Computed values

Within DFT-r2SCAN, monoclinic Ag2Cr3TaS8 [P2/m] is found to have a Bader volume averaged over Ag sites of 18.5 Å3, a Bader volume averaged over Cr sites of 9.5 Å3, a Bader volume averaged over Ta sites of 11.8 Å3 and a Bader volume averaged over S sites of 23.9 Å3.
ScHfPSe [R3m] was studied in DFT-r2SCAN, where its calculated band-gap energy (incl. SOC) equals 0.00 eV.
cubic PtP4F12 [I-43m] was studied in r2SCAN+rVV10, where its m*_DOS (electrons) equals 14 m₀, its NC (300 K) equals 1.4e+21 per cm³, its energy separation to the next conduction band equals 0.01 eV, its effective mass of holes equals 4.6 m₀, its mdh* equals 15 m₀ and its effective DOS Nv (T = 300 K) equals 1.4e+21 per cm³.
Within DFT-r2SCAN, SrAu4ZnAl2 [R-3m] is found to have an unsigned quadrupole coupling constant (QCC) of Zn of 6.18 MHz, a highest nuclear quadrupole resonance frequency of zinc of 1.85 MHz, an electric field gradient (EFG) Vzz at aluminum nuclei of 1.36 ×10²¹ V/m², an Al quadrupolar asymmetry parameter ηQ of 0.00, an unsigned quadrupole coupling constant (QCC) of Al of 4.82 MHz and a highest nuclear quadrupole resonance frequency of aluminum of 1.45 MHz.
Within r2SCAN+rVV10, triclinic C20H25NO5 [P1] is found to have a linear pressure coefficient of Eg of -48.6 meV/GPa, a calculated ∂Eg/∂(ln V) of 0.58 eV, a calculated logarithmic volume derivative of the minimum direct bandgap of 0.91 eV and a bulk modulus of elasticity of 12.0 GPa.
monoclinic Li2CrUSe4 [P2/m] was studied in DFT-r2SCAN, where its Cr–Se nearest-neighbor distance equals 2.66 Å, its Li–Se nearest-neighbor distance equals 2.68 Å and its U–Se nearest-neighbor distance equals 2.81 Å.
monoclinic RbBaScSi3O9 [P21/c] was studied in DFT-r2SCAN, where its Bader volume averaged over Rb sites equals 24.8 Å3, its Bader volume averaged over Ba sites equals 25.3 Å3, its Bader volume averaged over Sc sites equals 8.4 Å3, its Bader volume averaged over Si sites equals 2.8 Å3 and its Bader volume averaged over O sites equals 16.1 Å3.
Within r2SCAN shifted to the HSE06 gap, triclinic Li3ScTi2S6 [P-1] is found to have a long-wavelength limit of the optical refractive index n∞ of 3.29, an optical dielectric constant of 10.8, a static electronic birefringence of 1.145, a birefringence Δn at 589 nm of 1.699, a direct absorption edge (α = 1 μm⁻¹) of 1.39 eV and a direct absorption edge (α = 10 μm⁻¹) of 1.52 eV.
Within DFT-r2SCAN, hexagonal CaPtAs [P-6m2] is found to have a Bader volume averaged over Ca sites of 13.5 Å3, a Bader volume averaged over Pt sites of 27.2 Å3 and a Bader volume averaged over As sites of 23.3 Å3.
Li2AgVCl6 [R3] was studied in r2SCAN+U, where its effective DOS Nv (T = 300 K) equals 7.6e+20 per cm³, its VB1–VB2 splitting in the spin channel of the VBM equals 0.00 eV and its depth of the opposite-spin valence-band top below the VBM equals 0.21 eV.
Within DFT-r2SCAN, cubic ScPdGa3 [Pm-3m] is found to have an electric field gradient (EFG) Vzz at scandium nuclei of 3.24 ×10²¹ V/m², a Sc quadrupolar asymmetry parameter ηQ of 0.00, an unsigned quadrupole coupling constant (QCC) of Sc of 17.2 MHz, a highest nuclear quadrupole resonance frequency of scandium of 3.69 MHz, an electric field gradient (EFG) Vzz at palladium nuclei of 2.64 ×10²¹ V/m² and a Pd quadrupolar asymmetry parameter ηQ of 0.00.
trigonal RbNaSO4 [P31c] was studied in r2SCAN shifted to the HSE06 gap, where its direct absorption edge (α = 1 μm⁻¹) equals 7.92 eV, its calculated absorption onset relative to the band gap equals 1.41 eV, its direct absorption edge (α = 10 μm⁻¹) equals 9.07 eV, its coefficient of direct absorption for 589 nm light equals 0.00 per μm and its maximum theoretical PV efficiency for a 0.5-micrometer-thick absorber (direct absorption only) equals 0.0 %.
TlNiRhCl6 [P312] was studied in r2SCAN+U+rVV10, where its electron effective mass m* equals 2.30 m₀.
Within DFT-r2SCAN, rhombohedral Li2PuAu2Sb2 [R-3m] is found to have an E_form of -0.7 eV/atom.
hexagonal NiPdSi [P-62m] was studied in DFT-r2SCAN, where its orbital-resolved DOS at EF for Ni 3d (eV⁻¹ per Ni atom) equals 0.22, its orbital-resolved DOS at EF for Pd 4d (eV⁻¹ per Pd atom) equals 0.12 and its orbital-resolved DOS at EF for Si 3p (eV⁻¹ per Si atom) equals 0.24.
Within DFT-r2SCAN, monoclinic La3Cu4Ga2 [C2/m] is found to have an average volume per atom of 21 Å3/atom.